Calculated properties

With DFT-r2SCAN, we obtain for an O vacancy with one H 2.9 Å away (charge 0; as H on metal; the missing O was bonded to 3 In and 1 Ga; the metals nearest to the vacant site are In at 1.8 Å, In at 2.2 Å, Ga at 2.2 Å, In at 3.4 Å and In at 3.6 Å) in amorphous InGaZnO4 (remark: not checked against measurements; a learned potential made the glass; it may ionize in a larger cell; this form is never the stable one in HSE06) a root-mean-square width of the entire electron spin resonance spectrum arising from indium, gallium and hydrogen hyperfine interactions of 242.7 mT, an rms width of the whole ESR spectrum from In, Ga and H hyperfine coupling with the dominant nucleus omitted of 144.6 mT and a normalized participation ratio of the spin density (~170-atom cell) of 0.067. Calculations on La on Hf's site next to Ti on Hf's site in HfZrO4 [Pc] (an ordered alloy, in its lowest form at each charge) with DFT-r2SCAN (remark: the pair may not be bound; its two charges lie on unlike sites or axes; not checked against measurements) yield an E(−3/−2) - E_VBM of 4.35 eV, a pressure derivative of the (-2/-3) level position above the valence-band maximum of 22 meV/GPa and a ∂(E_CBM − ε(-2/-3))/∂P of -9 meV/GPa. With PBEsol ΔSCF on r2SCAN+rVV10 geometries, we obtain for a C atom (in C7H6O; bonded to H and 2 C; one of 5 alike) of reacted benzaldehyde (inserted into a surface Si-Si bond) on (OH + H)/Si(100)-(2×1) (one pair per dimer, all OH on one side of the row) (coverage 0.85 per nm²) (remark: not checked against measurements; the surface is metastable, as it has a lower form; other products may be lower) a core-level C 1s binding-energy shift (relative to C bonded to H and 2 C in gaseous benzaldehyde, a mean over 5 such atoms) of -1.78 eV. Calculations on an O atom (bonded to 2 In and 2 Zn at 2.01 to 2.13 Å) in amorphous mixed oxide of indium, gallium and zinc in the atomic proportions 2:1:3 (defect-free, quenched sample 7) with HSE06 on r2SCAN geometries (remark: such values missed their lab check; a learned potential made the glass; the sign means little, as η is near 1) yield a ¹⁷O quadrupole coupling C_Q (eQV_zz/h) of -1.05 MHz. With HSE06 on r2SCAN geometries, we obtain for an O atom (bonded to 4 In; 3.21 Å from the defect) at an O vacancy holding one H (charge -1; as H on metal; the missing O was bonded to 3 In; nearest metals In at 1.8 Å, In at 2.0 Å, In at 3.0 Å, In at 3.5 Å and Zn at 3.5 Å) in In-Zn-O in the amorphous phase (In:Zn at. ratio 2:1) (remark: such values missed their lab check; a learned potential made the glass; it may ionize in a larger cell; metals trap two of the electrons, and in HSE06 such forms are almost never as stable as charge +1; includes a lasting rearrangement of the glass) a ¹⁷O quadrupole coupling C_Q (eQV_zz/h) of 1.42 MHz. With RPBE//rev-vdW-DF2, we obtain for the dissociation of adsorbed RhH(CO)4 into adsorbed Rh(CO)4 and H on Rh(111) (remark: this method puts whole depositions too far uphill; a bond is so stretched that an adsorbate may be little more than its pieces; a ligand is bound by another atom than usual) a Δ_rE for separately adsorbed species of -0.82 eV. Calculations on an O atom (bonded to 3 Ga at 1.84 to 2.14 Å) in amorphous In-Ga oxide (In:Ga = 1:5) (defect-free, quenched sample 3) with DFT-r2SCAN (remark: such values missed their lab check; a learned potential made the glass; the sign means little, as η is near 1) yield a ¹⁷O quadrupole coupling C_Q (eQV_zz/h) of 3.56 MHz and an EFG asymmetry parameter η of 0.99. Calculations on Zr replacing Hf paired with Sc replacing Hf in monoclinic hafnium oxide (charge 0, spin 1/2, about C1 symmetry, nucleus: O with 2 Hf at 2.02 to 2.11 Å and 1 Sc at 2.06 Å, 2.77 Å from the atom with the most spin) with DFT-HSE06 yield an oxygen-17 hyperfine interaction tensor eigenvalue closest to zero of -0.24 MHz, a ¹⁷O principal hyperfine coupling constant (middle by magnitude) of -0.41 MHz, a ¹⁷O A-tensor eigenvalue of largest magnitude of -18.4 MHz and a core-polarisation term of the isotropic ¹⁷O HFCC of 4.94 MHz. With PBEsol ΔSCF on r2SCAN+rVV10 geometries, we obtain for a Ti atom (bonded to 4 I, and to 3 O of the surface) of intact adsorbed TiI4 on pristine α-Al2O3(0001) (coverage 0.73 per nm²) (remark: not checked against measurements; partly dissociated, with a bond stretched by over 18%; at best metastable, as a reacted form is lower; less sure, as electrons probably drifted into a level that the hole pulls down; less sure for a transition metal in a compound) a core-level Ti 2p3/2 binding-energy shift (relative to Ti bonded to 4 I in gaseous titanium tetraiodide) of -0.72 eV. With rev-vdW-DF2//r2SCAN+rVV10, we obtain for the reaction 1/2 O2(g) → O(surface) on Ge(111), with one H on each top Ge atom, after adsorbing 7.2 O per nm² (1.25 nm² cell) (remark: r2SCAN+rVV10 missed its lab check on metals) a mean energy of reaction for building up this coverage from zero of -2.54 eV and an avg. reaction energy, initial coverage 2.4 nm⁻², final coverage as stated of -2.54 eV. With PBEsol on HSE06 geometries, we obtain for Zn at a substitutional site in diamond (carbon) (charge -1, spin 1/2, about C3v symmetry, nucleus: C with 4 C at 1.51 to 1.56 Å, 4.15 Å from the atom with the most spin, mean of 3 alike) (remark: a mean over unlike nuclei or directions) a ¹³C Fermi contact term a of 3.70 MHz, a dipolar ¹³C hyperfine coupling constant T (A∥ = a_iso + 2T) of 2.07 MHz and a spin density integrated over the atom's Voronoi cell of 0.016 electrons. Calculations on Ca replacing Ga paired with Ca replacing Ga in wurtzite gallium nitride (charge -1, spin 1/2, about Cs symmetry, nucleus: Ga with 4 N at 1.91 to 1.94 Å, 1.91 Å from the atom with the most spin, mean of 2 alike) with PBEsol on HSE06 geometries yield a ⁶⁹Ga quadrupolar coupling constant C_Q of 9.70 MHz and a spin density integrated over the atom's Voronoi cell of -0.002 electrons. Calculations on near-interfacial oxygen vacancy in the Al2O3/Al0.25Ga0.75N(0001) system (4.7 Å into the amorphous Al2O3 from interface 2, the N face, (000-1), of Al0.25Ga0.75N against Al2O3, total charge +1, reaction: H in the O vacancy → the vacancy + H on a nearby anion) with DFT-r2SCAN (remark: one path at one site in one model; not checked against measurements) yield a forward barrier height of 3.18 eV, an activation energy of the reverse reaction of 0.26 eV and a reaction energy (negative = exothermic) of 2.92 eV. With LAK on r2SCAN geometries, we obtain for an O atom (bonded to 4 Zn; 3.78 Å from the defect) at an O vacancy holding one H (charge -1; as H on metal; the missing O was bonded to 1 Ga and 2 Zn; nearest metals Ga at 1.5 Å, Zn at 1.5 Å, Zn at 1.9 Å, Zn at 3.1 Å and Zn at 3.2 Å) in Ga-Zn-O in the amorphous phase (Ga:Zn at. ratio 1:5) (remark: such values missed their lab check; a learned potential made the glass; it may ionize in a larger cell; metals trap two of the electrons, and in HSE06 such forms are almost never as stable as charge +1) a ¹⁷O quadrupole coupling C_Q (eQV_zz/h) of 1.94 MHz. Calculations on an Re atom inserted into amorphous Hf41Si11N48 (relaxed from the largest voids, mean over sites) with PBEsol on r2SCAN geometries (remark: not checked against measurements; a learned potential made the glass) yield a formation energy in the Re-rich limit (bulk Re reference) of 1.00 eV. With rev-vdW-DF2, we obtain for a bilayer of GaSe-type Ga2SeTe (Se-Ga-Ga-Te from the bottom) on ZrSe2 in AbC AbbA stacking (sites lettered from the bottom, anions in capitals, strained to a common lattice) (remark: not checked against measurements; rough, as the gap is nearly or fully closed; sensitive to the choice of valence shells) an interlayer spacing d (between the facing atomic planes) of 3.021 Å.